Within r2SCAN meta-GGA, TiLiOF in Pc is found to have a site magnetic moment (max.) of 1.02 Bohr magnetons, a magnetization of 0.00 T and a magnetic energy difference ΔE = E_other − E_FM (lowest-energy other order) of -143 meV per magnetic atom.
Within r2SCAN meta-GGA, a (101)-oriented TiPbBa₂O₆ surface in P4mm is found to have a surface energy γ of 0.97 J m⁻².
AlGaZn₂ in P4/mmm was studied in r2SCAN meta-GGA, where its enthalpy of formation equals 0.07 eV per atom.
Within r2SCAN meta-GGA, Ir₂MgS₄ in Fd3̄m is found to have a volume of 18.7 A^3/atom.
TmAcSc2O6 in Pmc21 was studied in r2SCAN meta-GGA, where its enthalpy of formation equals -3.82 eV per atom.
Within r2SCAN meta-GGA, CdI2-type CoO₂ is found to have a density of 4.92 g/cc and a cohesion energy of 4.47 eV per atom.
The (121) surface of PtAu4 in I4/m was studied in r2SCAN meta-GGA, where its work function Φ equals 5.34 eV.
CuRhMg₄ in P4/mcc (spin-orbit: if heavy) was studied in r2SCAN meta-GGA, where its electrical resistivity due to phonon scattering at 300 K in the direction of highest conductivity (r²SCAN plus any spin-orbit coupling correction) equals 12.54 micro-ohm cm, its ρ_max/ρ_min over directions (r2SCAN, SOC-corrected where applicable) equals 1.38, its phonon-limited resistivity at 77 K from the Ziman formula (r2SCAN, including any spin-orbit correction) equals 2.23 micro-ohm cm, its d ln ρ_e-ph/dT at T = 300 K (r2SCAN, SOC-corrected where applicable) equals 0.363 % per K, its Drude scattering time τ at 300 K equals 20.1 fs and its intraband plasma energy at the r2SCAN level equals 4.20 eV.
Within r2SCAN+rVV10, Sr2ZnAs2 in Ibam is found to have a volume of 26.6 A^3/atom.
KZn2O2 in I4/mmm was studied in r2SCAN meta-GGA, where its density equals 4.16 g/cc, its formation energy with respect to competing phases equals 380 meV atom⁻¹, its cohesion energy equals 2.95 eV per atom and its electronic DOS g(E_F) equals 0.14 per eV per atom.
BNTe₃ in P321 was studied in r2SCAN+rVV10, where its volume equals 24.8 A^3/atom.
Within r2SCAN meta-GGA, CaB₃C in P4/mbm is found to have a shear elastic modulus of 148 GPa and an E of 352 GPa.
Fe2GeS4 in Pnma was studied in r2SCAN meta-GGA, where its energy gain ΔE of the spin-spiral (SS) state vs. the lowest collinear state equals 0.0 meV per magnetic atom, its spin-spiral rotation angle per unit length equals 0 ° per nm, its angle away from parallel or antiparallel alignment for the spiral's nearest rotating spins equals 0.00 degrees and its portion of the energy cost of twisting the magnetic order offset by frustrated couplings equals 45 %.
Ta₄SrO₈ in Cm was studied in r2SCAN, for the best-conducting or the mean polarisation (remark: above a zero of ε1 at 1.00 eV that is too damped to count), where its energy of the first plasmon for the polarisation of highest conductivity or averaged over polarisations equals 15.07 eV.
Within r2SCAN+rVV10, Nb₂Hf₂Ba₃KO₁₂ in R3̄m is found to have a volume of 13.8 A^3/atom.
SnCd₅Li₆Sb₄ in P1 was studied in r2SCAN+rVV10 with the gap of HSE06, with independent particles, where its imaginary part of the film's refractive index at 365 nm equals 2.48 and its index of refraction of the film at 365 nm equals 3.95.
Within r2SCAN meta-GGA, the (211) surface of FeTe2 in Pa-3 is found to have a surface energy γ of 0.37 J m⁻².
AlAsO3 in R-3 was studied in r2SCAN meta-GGA, where its enthalpy of formation equals -2.29 eV per atom.
Within r2SCAN meta-GGA, Fe₂Mo₂V₂Si₅ in Ibam is found to have an enthalpy of formation of -0.41 eV per atom.
Within HSE06+D3, W2TeSe3 in P-6m2 is found to have a theoretical E_g^dir of 1.46 eV, a theoretical SOC-corrected band gap of 0.94 eV, a density of 10.18 g/cc and a formation energy with respect to competing phases of 24 meV atom⁻¹.
Within r2SCAN+D4, from the Fermi surface, Pt₂Te in Cmcm is found to have a mean free-carrier plasma frequency ω_pl of 3.57 eV.
Sr2CdSb2 in Cmc21 was studied in r2SCAN+rVV10, where its enthalpy of formation equals -1.03 eV per atom.
Al₇Li in P4/mmm was studied in r2SCAN meta-GGA, where its enthalpy of formation equals -0.03 eV per atom.
RhAsSe in P2₁3 was studied in r2SCAN+rVV10, where its magnetic moment per atom equals 0.00 μ_B/atom.
K₂SnSi₃O₉·H₂O in P2₁/c was studied in r2SCAN meta-GGA, where its electron density-of-states effective mass equals 0.50 m0, its density of states effective mass of holes m_dh equals 8.20 m0, its smallest vertical gap to the next band up among states near the conduction band edge equals 0.79 eV, its effective electron mass m_n* in the direction of lowest mass equals 0.46 m0, its maximum directional electron effective mass equals 0.54 m0 and its magnitude of the exchange splitting of the conduction band edge equals 0.00 eV.
BeB2 in Cmcm was studied in r2SCAN meta-GGA, where its volume equals 7.7 A^3/atom.
Within r2SCAN+U, FeB2P3O12 in C2 is found to have a theoretical E_g^dir of 3.06 eV.
Within HSE06+D3, HfTiS6 in Pm is found to have a theoretical energy gap of 1.44 eV.
CdO in P63/mmc (temperature: 300) was studied in Boltzmann equation in PET-MAD, on a structure that the potential relaxed and DFT didn't, where its MLIP-BTE ⟨κ_lat⟩ at 300 K equals 17.36 W m⁻¹ K⁻¹, its maximum directional lattice thermal conductivity κ_lat at T = 300 K (BTE with MLIP force constants) equals 24.80 W m⁻¹ K⁻¹, its lowest directional lattice thermal conductivity at 300 K from the Boltzmann transport equation with a machine-learning interatomic potential equals 13.64 W m⁻¹ K⁻¹, its max-to-min anisotropy ratio of the phonon thermal conductivity at 300 K from BTE calculations with a machine-learned force field equals 1.82, its isotropic average of κ_l at 300 K in the absence of isotopic disorder (MLFF-based Boltzmann transport calculation) equals 17.81 W m⁻¹ K⁻¹ and its phonon ⟨Γ/ω⟩ at 300 K (MLIP, BTE) equals 2.90 %.
Ca4Al2Ge2O10(O2) in P1 was studied in r2SCAN+rVV10, where its theoretical E_g^dir equals 3.30 eV.
MnZn₄O₅ in I4̄ was studied in r2SCAN+U, where its volume equals 12.1 A^3/atom.
Within r2SCAN meta-GGA, BiPb₄In in Amm2 is found to have a density of 10.44 g/cc, a formation energy with respect to competing phases of 71 meV atom⁻¹, a cohesion energy of 2.62 eV per atom and an electronic DOS g(E_F) of 0.55 per eV per atom.